Compound & Symmetry & System & Functional & Remark & Average lattice thermal conductivity at 300 K [W/m-K] & κL perpendicular to c at 300 K [W/m-K] & Average κL at 300 K (isotopically pure) [W/m-K] \\
\hline
In2GaAlO6 & P-6m2, #187 & at 10 GPa & DFT-r2SCAN & doubtful: two programs disagree under PBEsol & 33.48 & 34.88 & 33.62 \\